Cd2SnPbPSb3 [P1] | HSE06 hybrid DFT | energy of mixing from Cd2Sn2PSb3 and Cd2Pb2PSb3 in the C2 structure: 0.157 meV/atom